LDA predicts that BaCu2Si (space group C2/m, monoclinic) has a DOS within ~0.4 eV of EF of 0.440 states/eV per atom.
AM05 predicts that a Mo atom occupying a Hf lattice site (Mo_Hf) in CaHfCu4Al2 (space group P-6m2, hexagonal) (1 out of 4) has a DOS within ~0.4 eV of EF of 0.431 states/eV per atom.
PBEsol predicts that the neutral H interstitial (H_i) in Hf2V2C3N (space group Pmmm, orthorhombic) (periodic cell with 32 atoms) has a DOS within ~0.4 eV of EF of 0.473 states/eV per atom.
SCAN+rVV10 gives a neutral In interstitial (In_i) in Ag9In2Ga (space group P4/mmm, tetragonal) (periodic cell with 24 atoms) (remark: doubtful) a DOS within ~0.4 eV of EF of 0.260 states/eV per atom.